| crystal | system | method | remark | result |
|---|---|---|---|---|
| F-substituted GaN(0001) (1.0 N per nm² → 3 F each, F/Ga_top = 3/4) | reaction N(surface) + 3/2 F2(g) → 3 F(surface) + 1/2 N2(g), cell area 1.05 nm² | RPBE//r2SCAN+rVV10 | not checked against measurements; a rebuilt layer, which a real surface needn't reach; the polar slab has an unscreened field | average ΔE of reaction over the coverage range from zero to the present coverage -9.10 eV |
| Cl-capped Ge(111) (Cl:Ge = 1:1 in the top layer) carrying 14.4 adsorbed O per nm² | reaction O(g) → O(surface), cell area 1.25 nm² | HSE06//r2SCAN+rVV10 | r2SCAN+rVV10 missed its lab check on metals; a rebuilt layer, which a real surface needn't reach | average ΔE of reaction over the coverage range from zero to the present coverage -4.96 eV |
| initially bare Si0.5Ge0.5(100)-p(2×2) with buckled dimers after adsorption of 3.3 Cl per nm² | reaction Cl(g) → Cl(surface), cell area 1.23 nm² | HSE06//r2SCAN+rVV10 | r2SCAN+rVV10 missed its lab check on metals; one random arrangement of the alloy | average ΔE of reaction over the coverage range from zero to the present coverage -3.75 eV |
| 4H-SiC(000-1) surface with every top-layer C capped by one H, after 6.1 H per nm² are exchanged for Cl | reaction H(surface) + 1/2 Cl2(g) → Cl(surface) + 1/2 H2(g), cell area 0.98 nm² | rev-vdW-DF2//r2SCAN+rVV10 | r2SCAN+rVV10 missed its lab check on metals; on the hexagonally stacked one of this polytype's two terraces | average ΔE of reaction over the coverage range from zero to the present coverage -0.05 eV |
| initially bare W(100), after adsorbing 2.5 F per nm² | reaction F(g) → F(surface), 0.80 nm² cell | RPBE//r2SCAN+rVV10 | r2SCAN+rVV10 missed its lab check; r2SCAN+rVV10's magnetism here may be an artefact | average ΔE of reaction over the coverage range from zero to the present coverage -5.31 eV |
| α-cristobalite SiO2(101) precovered with 4.9 F/nm², with 2.5 O/nm² each then replaced by 2 F | reaction O(surface) + 2 HF(g) → 2 F(surface) + H2O(g), cell area 1.63 nm² | HSE06//r2SCAN+rVV10 | not checked against measurements | mean reaction energy between 1.8 nm⁻² and this coverage -0.83 eV |
| diamond(111), with one H on each top C atom, after adsorbing 18.3 O per nm² | reaction 1/2 O2(g) → O(surface), cell area 0.88 nm² | rev-vdW-DF2//r2SCAN+rVV10 | r2SCAN+rVV10 missed its lab check on metals | average ΔE of reaction over the coverage range from zero to the present coverage -1.47 eV; mean reaction energy between 9.1 nm⁻² and this coverage -1.11 eV |
| initially bare α-Al2O3(1-102), after replacing 1.6 O per nm² by 2 Br each | reaction O(surface) + Br2(g) → 2 Br(surface) + 1/2 O2(g), 1.22 nm² cell | rev-vdW-DF2//r2SCAN+rVV10 | not checked against measurements; a rebuilt layer, which a real surface needn't reach | average ΔE of reaction over the coverage range from zero to the present coverage 0.33 eV |